Computed values

An Ag interstitial in alpha-aluminum(III) oxide (charge 0, spin 1/2, about C3 symmetry, nucleus: O with 4 Al at 1.80 to 2.00 Å, 4.42 Å from the atom with the most spin, mean of 3 alike) was studied in DFT-HSE06 (remark: this charge is never the stable one), where its ¹⁷O isotropic hyperfine coupling constant equals -8.86 MHz, its anisotropic ¹⁷O hyperfine coupling constant b (A∥ = a + 2b) equals -0.66 MHz, its ¹⁷O quadrupole coupling constant equals -2.34 MHz, its electric field gradient asymmetry parameter equals 0.89, its integrated spin magnetization in the atom's Voronoi volume equals 0.004 electrons and its integrated s spin density inside the atomic PAW sphere equals 0.001 electrons. The Si-Cu pair (Si_Hf–Cu_i) in m-hafnium(IV) oxide (charge +2, spin 1/2, about C1 symmetry, nucleus: O with 1 Cu at 1.95 Å and 3 Hf at 2.13 to 2.27 Å, 1.95 Å from the atom with the most spin) was studied in r²SCAN on HSE06 geometries (remark: in a test radical the isotropic part was over 25% off the all-electron value), where its ¹⁷O isotropic hyperfine coupling constant equals -39.3 MHz and its anisotropic ¹⁷O hyperfine coupling constant b (A∥ = a + 2b) equals -16.5 MHz. A Sb-on-Y substitution in cubic yttrium sesquioxide (Ia-3, cubic) (charge -3, spin 1/2, on the Y site with 6 O at a mean 2.28 Å, about C2 symmetry, nucleus: O with 4 Y at 2.19 to 2.33 Å, 3.73 Å from the atom with the most spin, mean of 2 alike) was studied in PBEsol on HSE06 geometries (remark: this charge is never the stable one), where its ¹⁷O isotropic hyperfine coupling constant equals -14.0 MHz, its anisotropic ¹⁷O hyperfine coupling constant b (A∥ = a + 2b) equals -4.08 MHz, its ¹⁷O quadrupole coupling constant equals -0.52 MHz and its integrated spin magnetization in the atom's Voronoi volume equals 0.049 electrons. The F-Ga pair (F_O–Ga_Zr) in monoclinic zirconium(IV) oxide (P2_1/c, monoclinic) (charge -1, spin 1/2, on the O site with 3 Zr at a mean 2.09 Å, about C1 symmetry, nucleus: O with 1 Ga at 2.04 Å and 3 Zr at 2.13 to 2.25 Å, 2.04 Å from the atom with the most spin) was studied in r²SCAN on HSE06 geometries (remark: this charge is never the stable one; in a test radical the isotropic part was over 25% off the all-electron value), where its ¹⁷O isotropic hyperfine coupling constant equals -47.2 MHz and its anisotropic ¹⁷O hyperfine coupling constant b (A∥ = a + 2b) equals -3.62 MHz. Within DD-PBE0 on HSE06 geometries, the W-H pair (W_Hf–H_i) in hafnium zirconate (Pc, monoclinic) (polar orthorhombic phase, Hf and Zr in alternate (001) planes, charge -1, spin 1, about C1 symmetry, nucleus: O with 1 W at 2.10 Å, 1 Hf at 2.14 Å and 1 Zr at 2.14 Å, 2.1 Å from the atom with the most spin) is found to have a ¹⁷O isotropic hyperfine coupling constant of -0.32 MHz, an anisotropic ¹⁷O hyperfine coupling constant b (A∥ = a + 2b) of -2.92 MHz, a ¹⁷O quadrupole coupling constant of -2.42 MHz and an integrated spin magnetization in the atom's Voronoi volume of 0.066 electrons.